Crystal  Space group  Case  experiment  Theory  E_f [eV per atom]
NaHSe  Cc  -  NaHSe (II, R-3m): formation enthalpy -27.8 kcal/mol  r2SCAN  -0.70
monoclinic Ca4MgCdSb4  Cm  -  -  r2SCAN  -1.02
rhombohedral NiTiS3  R-3  -  -  r2SCAN  -1.06
hexagonal Hf7Ir3  P63mc  -  -  r2SCAN  -0.66
VRu4Be3  Im-3m  -  -  r2SCAN  -0.26
Fe2Co2H  I4/mmm  -  -  r2SCAN  -0.03
Cs7NaSi8  Pa-3  -  -  r2SCAN  -0.17
monoclinic RbBiO2  C2/c  spin polarisation off  -  r2SCAN  -1.47